Simulation summary

At the derived from HSE06, and from the study of self-trapping (r2SCAN+rVV10, with the carrier's self-interaction removed), with any spin-orbit correction level, cubic ZnInF₃ (Pm3̄m) shows a calculated energy gap, corrected for any spin-orbit coupling, minus the depth of the self-trapped hole (STH) state measured from the VBM of 0.95 eV. According to r2SCAN+rVV10, the (112̄1) face of hexagonal HoErTaB₆ (P6̄m2) has a work function of 3.74 eV. According to HSE, monoclinic LiSr₂Zn₂GaN₄ (P2₁/m) has a calculated E_g (direct) of 2.28 eV and a calculated E_g (with SOC) of 2.28 eV. At the r²SCAN level, monoclinic K₄Ti₇O₁₄ (P2₁) shows a G-modulus of 44 GPa and a tensile modulus of 113 GPa. According to GGA-PBEsol, tetragonal Hf₄VTe₄ (I4/m) has a ρ of 10.43 g/cc, an energy above the convex hull of competing phases of 18 meV atom⁻¹ and a Fermi-level density of states of 0.48 per eV per atom. At the r2SCAN+rVV10 level, Cs4MgCd5Te8 (I222) shows a G-modulus of 11 GPa and a tensile modulus of 27 GPa. According to r²SCAN, monoclinic Ag₂RuNbO₆ (C2) has a formation energy per atom of -1.38 eV atom⁻¹. At the r2SCAN+rVV10 level, a neutral O vacancy in BiCu3Ni4O12 (Im-3) (O-rich) shows a ΔE_f of 1.91 eV.